the gas-phase dissociative ionization e⁻ + FCO → CF⁺ + O + 2 e⁻ by CCSD(T)//ωB97X-D3(BJ) (remark: not checked against measurements) => Eth (thermochemical, 0 K) 15.86 eV
(101) face of alpha-cristobalite SiO2 carrying 4.9 hydroxyls per square nanometre as single silanols, Sn atom (in C6H20HfN3O3Sn; bonded to O and 3 N) of the adsorbed product of the step Hf-O-H* + Sn(NMe2)4 → Hf-O-Sn(NMe2)3* + HNMe2 (earlier: HfCl4 binds at O-H and loses Cl as HCl, then H2O replaces the grafted group's Cl with OH, releasing HCl (three times)), surface coverage 0.61 nm⁻² by r2SCAN on r2SCAN+rVV10 geometries (remark: the product may have lower forms) => ground-state Bader charge of Sn 2.12 e, Bader charge of Sn with the core hole (hole charge included) 2.33 e, adsorbate Bader electron gain in the core-hole state (overstates charge transfer) 0.10
H-covered (0001) surface of GaN, reaction H(g) + H* → H2(g) (abstraction by a radical) at a surface Ga atom, 0.75 ML H coverage, 1.05 nm² surface cell by rev-vdW-DF2//r2SCAN+rVV10 (remark: r2SCAN+rVV10 missed its lab check on barriers; no saddle was found) => overall reaction barrier, maximum energy rise from any state to a subsequent state, including product desorption 0.17 eV
gas-phase reaction SiH2(NEt2)2 + H2O → SiH2(NEt2)(OH) + HNEt2 by CCSD(T)//PBE0-D3(BJ) (remark: not checked against measurements; the barrier from the reactants' complex may be much higher) => one-step barrier height in enthalpy at 298 K with respect to the free reactants 63.6 kJ mol⁻¹
isolated C adatom on single-layer MoS2 by r2SCAN+rVV10 => shortest distance to an S atom at the transition state of the lowest-barrier hop 1.63 Å, height above the topmost atom of the clean surface at the saddle point of the lowest-barrier hop 1.23 Å, q_Bader(TS), lowest-barrier hop -0.27 e, adatom spin moment magnitude (Hirshfeld) at the lowest-barrier hopping saddle point 0.00 μ_B
an O vacancy near the interface of orthorhombic Hf0.5Zr0.5O2(100) on amorphous SiO2, 1.8 Å into the amorphous SiO2 from interface 1, total charge 0, reaction: Si-Si + H2O → Si-OH + H-Si by r2SCAN + transition-state theory with a kT/h prefactor (remark: one path at one site in one model; the bonds that change differ from those named; not checked against measurements) => log10(k_forward [s⁻¹]), ZPE included, at 125 °C -12.2, log10(k_forward [s⁻¹]), ZPE included, at 400 °C -1.7, decadic logarithm of the ZPVE-corrected rate constant of the reverse reaction in s⁻¹ at 125 °C -9.0, decadic logarithm of the ZPVE-corrected rate constant of the reverse reaction in s⁻¹ at 400 °C 0.2
glassy In2O3, O atom (bonded to 3 In; 3.67 Å from the defect) at interstitial H (charge -1; as a hydroxyl; nearest metals In at 2.5 Å, In at 2.5 Å, In at 2.6 Å, In at 2.8 Å and In at 2.8 Å) by HSE06 on r2SCAN geometries (remark: such values missed their lab check; a learned potential made the glass; it may ionize in a larger cell; metals trap two of the electrons, and in HSE06 such forms are almost never as stable as charge +1; includes a lasting rearrangement of the glass) => C_Q(¹⁷O) 5.13 MHz
gaseous GaCl3(PH3), name: trichloro(phosphine)gallium by B2GP-PLYP-D3(BJ)//ωB97X-D3(BJ) (remark: not checked against measurements) => vertical ionisation energy (VIE) 10.80 eV, adiabatic electron affinity EA_ad (anion fragments into a weakly bound complex) 1.27 eV, anion VDE (anion is a weakly bound complex of fragments) 3.32 eV
the second transition state in the aqueous cleavage of the Si-O bond of Si(OH)2F-OSi(OH)3 (a cluster model of SiO2) by acetic acid, 3 further explicit waters, etchant at 1 mol/L, associative path; at this point: H transfer by B3LYP-D4/C-PCM => Si–O distance to the leaving group 1.824 Å, magnitude of the imaginary wavenumber 571 cm^-1
amorphous SiBCN with 8 at.% H (Si28B24N54C8H10 model), reaction B-C + NH3 → B-NH2 + H-C of one molecule with one B-C bond, at one 1.55 Å bond taken as typical, where the attacked boron bonds to 2 N and 1 C and the departing carbon to 2 B and 2 Si, making angles of 99°, 111° and 118° with the bond by r2SCAN+rVV10 (remark: barely checked against measurements; the glass is a bond-switching model; this glass's gap and easiest reactions may be those of defects; probably about 0.2 eV too low, to judge by coupled cluster on molecules) => ETS (vs. free gas + empty glass) 1.58 eV
amorphous In-Ga-Zn oxide (In:Ga:Zn = 2:2:1), Ga atom (bonded to 4 O at 1.80 to 1.89 Å), defect-free, quenched sample 8 by HSE06 on r2SCAN geometries (remark: such values missed their lab check; a learned potential made the glass) => C_Q(⁷¹Ga) 20.9 MHz
amorphous HfO2 surface bearing 6.7 OH groups per nm², H2O adsorbed on a full inhibitor layer of acetylacetone (enol) (bound by Hacac + OH* → C5H7O2* + H2O; 3.3 per nm²), in-plane cell area 1.19 nm², pressure of the gas 10 Pa by transition-state theory on ωB97M-V//r2SCAN+rVV10 (remark: r2SCAN+rVV10 missed its lab check on layers' densities and losses; one patch of a glass that a learned potential made) => log10 of the equilibrium fractional coverage of the molecular (non-dissociated) precursor state at 250 °C, ignoring its reactions -3.6
wurtzite-type AlN doped with silicon on 4.17% of the cation sites and carbon on 4.17% of the anion sites, relaxed lattice parameters and positions (zero stress), one Al46Si2C2N46 SQS, no configurational averaging by HSE06 => vL along c at constant D 11.18 km/s
Rh(PF3)(a) → Rh(a) + PF3(a) on the (111) face of rhodium by r2SCAN+rVV10//rev-vdW-DF2 (remark: this method puts whole depositions too far uphill; the slab's lower magnetic state isn't used) => ΔE_rxn (species adsorbed separately) -0.14 eV
HfZrO4 (Pc), Cu on Hf's site, polar orthorhombic phase, Hf and Zr in alternate (001) planes, charge -2, spin 1/2, about C1 symmetry by DD-PBE0 on HSE06 geometries => combined contribution of all copper atoms to the net spin magnetisation 0.75 electrons, combined contribution of all hafnium atoms to the net spin magnetisation 0.01 electrons, combined contribution of all oxygen atoms to the net spin magnetisation 0.24 electrons, combined contribution of all zirconium atoms to the net spin magnetisation 0.00 electrons
amorphous indium zinc oxide with an atomic In:Zn ratio of 5:1, In atom (neighbours O at 2.05, 2.09, 2.15, 2.22 and 2.23 Å; nearest metal In at 3.13 Å; 3.96 Å from the defect) at an O vacancy (charge +1; the missing O was bonded to 2 In and 1 Zn; nearest metals In at 1.6 Å, Zn at 2.1 Å, In at 2.5 Å, In at 2.6 Å and Zn at 2.7 Å) by r2SCAN (remark: not checked against measurements; a learned potential made the glass; it may ionize in a larger cell; this method's Ga and In couplings were 30 to 70% too small in two measured radicals; the isotropic part lacks core polarization; this form is never the stable one in HSE06) => isotropic ¹¹⁵In HFCC 101 MHz, ¹¹⁵In A-tensor principal value (smallest by absolute value) 98.0 MHz, principal value of A(¹¹⁵In) with the second-largest magnitude 99.0 MHz, A_max(¹¹⁵In) (hyperfine principal value of largest magnitude) 106 MHz
unmodified ruthenium (0001), ordered monolayer of the phosphonic acid C10H6F17O3P (R-PO(OH)2 → RPO3* + H2, R = 1H,1H,2H,2H-perfluorodecyl), grafting density 3.17 molecules/nm², 2 per simulation cell by r2SCAN+rVV10 on rev-vdW-DF2 geometries (remark: this kind of calculation missed its lab check; such changes were mostly too negative) => WF shift vs. uncoated substrate 0.90 eV
aqueous conversion of [CuF(H2O)5]⁺ (octahedral, doublet) to [CuF(H2O)3]⁺ (square planar, doublet), balanced with H2O(l) by r2SCAN-D4/SMD//B3LYP-D4 with no outer waters (remark: not checked against measurements) => standard free energy change ΔG° at 25 °C 14.2 kJ mol⁻¹
Ti(C2H4)I3(ads) → TiI3(ads) + C2H4(ads) on γ-TiAl(110) with Al termination by harmonic transition-state theory on rev-vdW-DF2 (remark: this method missed its lab check on barriers) => log10 of the rate constant of the forward reaction in s⁻¹ at 200 °C 8.2, log10 of the rate constant of the forward reaction in s⁻¹ at 300 °C 9.1, log10 of the rate constant of the forward reaction in s⁻¹ at 400 °C 9.7, log10 of the site-normalized backward rate constant in s⁻¹ at unit coverages, 300 °C 11.4
Be-doped AlN in the planar-constrained layered hexagonal phase (12.5% cation substitution, compensating vacancies at 4.17% of N sites), relaxed lattice parameters and positions (zero stress), one Al42Be6N46 SQS, no configurational averaging by r2SCAN (remark: not checked against measurements) => ΔE relative to wurtzite 213.9 meV per formula unit
H⁻ formation from gas-phase SiH3(OAc)⁻ by neutral loss of SiH2(OAc) by ωB97M-V//ωB97X-D3(BJ) (remark: not checked against measurements; the ion is at best metastable) => dissociation energy at 0 K 2.67 eV
a-InGaZnO4 at a low density of 4.75 g/cm³, Zn atom (bonded to 4 O; 3.45 Å from the defect) at interstitial H (charge -1; as H on metal; nearest metals Ga at 1.7 Å, Zn at 1.7 Å, Zn at 3.4 Å, In at 3.6 Å and Zn at 3.6 Å) by LAK on r2SCAN geometries (remark: such values missed their lab check; a learned potential made the glass; usually not the lowest form at this charge) => C_Q (e²qQ/h) of ⁶⁷Zn -27.6 MHz
Cl2(ads) on Si0.5Ge0.5(100)-(2×1)-H, with two H per dimer, one on each atom, 0.82 intact molecules per nm² by r2SCAN+rVV10 (remark: one random arrangement of the alloy; at best metastable, as a reacted form is lower in r2SCAN+rVV10) => E_def(surface) 0.02 eV, molecular deformation energy on adsorption 0.05 eV, interaction energy of adsorbate and substrate frozen in their adsorbed geometries -0.37 eV, Ec^nl contribution to E_ads -0.16 eV, change in zero-point energy upon adsorption 0.01 eV, ω_max of the adsorbate (harmonic) 397 cm^-1
post-reaction complex for the gas-phase silyl transfer Pt(CH2CHCH2)2 + Si2H6 → Pt(CH2CHCH2)(SiH3) + SiH3CH2CHCH2, 2S+1 = 1 by r2SCAN-D4//ωB97X-D3(BJ) (remark: not checked against measurements) => enthalpy change from the free reactants at 298 K -107.5 kJ mol⁻¹
the aqueous equilibrium [Ge(OH)5]⁻ + C2H2O4 ⇌ [Ge(C2O4)(OH)3(H2O)]⁻ + H2O, ligand, in any protonation state: oxalate by LC-ωPBE-D3(BJ)/SMD//B3LYP-D4 with no outer waters (remark: not checked against measurements, and ωB97M-V/SMD's mean absolute error on binding constants is 8.1 log units) => log Keq at 25 °C 12.4
the aqueous cleavage of the Si-O bond of Si(NH2)(OH)2-OSiH3 (a cluster model of silicon oxynitride) by water (helped by H3PO4), 3 further explicit waters, etchant at 1 mol/L, associative path by ωB97M-V/C-PCM//B3LYP-D4 (remark: this method missed its lab check) => Gibbs free energy of the reactant complex relative to the separated reactants at 25 °C 7.8 kJ mol⁻¹, Gibbs free energy of the first transition state (Si-O bond formation) relative to the separated reactants at 25 °C 14.6 kJ mol⁻¹, Gibbs free energy of the first intermediate (adduct) relative to the separated reactants at 25 °C 14.5 kJ mol⁻¹, G(INT2, adduct) − G(separated reactants) at 25 °C -0.6 kJ mol⁻¹, Int3 adduct free energy vs. free reactants (25 °C) 21.4 kJ mol⁻¹, TS4 Gibbs energy ΔG referenced to the separate reactants at 25 °C (Si–O bond rupture) 44.4 kJ mol⁻¹
fifth transition state in the aqueous cleavage of the Si-N bond of Si(NH2)3-N(SiH3)2 (a cluster model of silicon nitride) by H3PO4 with H3O⁺, 3 further explicit waters, etchant at 1 mol/L, its parts already together, associative path; at this point: 3 H transfers by ωB97M-V/SMD//B3LYP-D4 => WBI(Si–N_leaving) 0.56, IAO partial charge of the central Si 1.71 e, intrinsic atomic orbital (IAO) charge of the departing nitrogen -1.24 e
zinc oxide, Ir replacing Zn by r2SCAN => shortest Ir–O separation, defect charge 0 2.04 Å, Δr(Ir) from the lattice site, q = 0 0.46 Å
isolated neutral Co–Re atom pair, lowest electronic state found, unrestricted calculation by scalar-relativistic CCSD(T) (remark: unlike r2SCAN's) => net unpaired electron count at an internuclear distance of 1.5 Å 2, net unpaired electron count at an internuclear distance of 1.8 Å 6
AlN (wurtzite), Zn content 25% and Ge content 25% of cation sites, relaxed lattice parameters and positions (zero stress), one Al24Zn12Ge12N48 SQS, no configurational averaging by r2SCAN+rVV10 => effective coordination number of Al 3.9, mean Al bond length 1.887 Å, effective coordination number of Zn 3.9, mean Zn bond length 2.012 Å, effective coordination number of Ge 3.8, mean Ge bond length 1.865 Å
Gd,Ce-codoped polar orthorhombic (Pca2_1) HfO2 with Gd on 12.5% and Ce on 6.25% of the cation sites and compensating vacancies on 3.12% of the O sites, relaxed lattice parameters and positions (zero stress), one Hf26Gd4Ce2O62 SQS, no configurational averaging by r2SCAN+rVV10 (remark: not checked against measurements; the polar phase is strongly distorted) => Hill bulk modulus, BH 216 GPa, Hill-averaged shear modulus 90 GPa
3C-silicon carbide (F-43m), Zn replacing Si by DD-RSH-CAM (remark: a charge may not be stable) => E_ZPL (electron capture, initial charge 0) 1.47 eV, reorganization energy for electron capture by the q = 0 defect 0.31 eV, avg. phonon energy (e⁻ capture at q = 0) 67 meV, lower bound on the HR factor for electron capture at charge 0 4.7, classical CC-diagram barrier to nonradiative electron trapping by a defect of charge 0 1.09 eV, PL peak position for radiative electron capture by the 0 charge state 1.16 eV